Within ωB97M-V/SMD//B3LYP-D4, the aqueous cleavage of the Si-N bond of SiF2-NH in the ring SiF2NH(SiH2NH) (a cluster model of silicon nitride) by water (helped by H3PO4) (3 further explicit waters, etchant at 1 mol/L, associative path) (remark: this method missed its lab check) is found to have an electronic energy of the third intermediate relative to the separated reactants (adduct) of -113.9 kJ/mol, an electronic energy of the fourth transition state relative to the separated reactants (H transfer) of -97.1 kJ/mol, an electronic energy of the fourth intermediate relative to the separated reactants (adduct) of -98.6 kJ/mol, an electronic energy of the fifth intermediate relative to the separated reactants (adduct) of -97.5 kJ/mol, an electronic energy of the fifth transition state relative to the separated reactants (Si-O breaks) of -91.8 kJ/mol and an electronic energy of the sixth intermediate relative to the separated reactants (adduct) of -130.6 kJ/mol.

the aqueous cleavage of the Si-Si bond of SiH(OH)2-SiH3 (a cluster model of silicon) by water (helped by NH3) (3 further explicit waters, etchant at 1 mol/L, associative path) was studied in ωB97M-V/SMD//B3LYP-D4 (remark: this method missed its lab check), where its electronic energy of the third intermediate relative to the separated reactants (with the bond broken and a new group on the center) equals -52.6 kJ/mol, its electronic energy of the fourth transition state relative to the separated reactants (H transfer) equals -39.4 kJ/mol and its electronic energy of the product complex relative to the separated reactants equals -152.8 kJ/mol.

F⁻ attack on a Si(OSiH₃)F₂-OSiH₃ cluster representing SiO₂ with Si–O bond rupture in aqueous medium (associative pathway, 6 additional explicit waters, etchant concentration 1 mol/L) was studied in ωB97M-V/SMD//B3LYP-D4 (remark: this method missed its lab check), where its electronic energy of the third intermediate relative to the separated reactants (adduct) equals -59.8 kJ/mol, its electronic energy of the fourth transition state relative to the separated reactants (H transfer) equals -48.9 kJ/mol, its electronic energy of the fourth intermediate relative to the separated reactants (adduct) equals -58.6 kJ/mol, its electronic energy of the fifth transition state relative to the separated reactants (Si-O breaks) equals -51.7 kJ/mol and its electronic energy of the product complex relative to the separated reactants equals -82.7 kJ/mol.

Within ωB97M-V/SMD//B3LYP-D4, Mo-O bond breaking by H₂O₂(aq), without O-O scission, in MoO₃ modeled as a MoO₂(OH)-OMoO₂OH cluster (1 M etchant, 3 more waters treated explicitly, bond from the metal to the incoming group forms first) (remark: this method missed its lab check; includes the metal's uptake of water; the metal may hold too few waters; forms with a further bridge, which can be much lower, were left out) is found to have an electronic energy of the third intermediate relative to the separated reactants (with the bond whole and a new group other than water on the metal) of -79.6 kJ/mol, an electronic energy of the fourth transition state relative to the separated reactants (Mo-O breaks) of -27.3 kJ/mol and an electronic energy of the product complex relative to the separated reactants of -72.5 kJ/mol.